Simulation summary

We ran DFT (r2SCAN) on BaO₁₂Sb₄Sr (P2/m) and found that its calculated electronic band gap is 3.6 eV. When Al₆GaP₇ (Cm) (-1% equibiaxial strain in (010)) is calculated with MACE-MPA-0+D3(BJ) (machine-learned potential), the ΔE vs. the undeformed cell is 2.340 meV/atom and the average in-plane normal stress (+ tensile, − compressive) is -1.859 GPa. We ran DFT (r2SCAN) on In2AsSb (P3m1) and found that its mean atomic volume is 32 Å3/atom. When SnWTe4 (P-6m2) is calculated with rev-vdW-DF2, the mean atomic volume is 28 Å3/atom. We ran DFT (PBEsol) on SrPbTi2O6 (P4/mmm) and found that its calculated electronic band gap is 1.9 eV. In experiments on Pb0.5Sr0.5TiO3 (alloy), the optical gap is 3.55 eV (film). When O₃S₃W₂ (Cmm2) (at a pressure of 1 GPa) is calculated with DFT (PBE) (remark: doubtful), the density of states within about 0.2 eV of the Fermi energy is 0.114 states/eV per atom. We ran DFT (PBE) on Na₂O₃Sn₂ (R3̄m) and found that its E_f is -1.4 eV/atom. We ran DFT (PBEsol) on S₅Se₃Sn₄ (Cm) and found that its average electron effective mass is 0.34 m_0.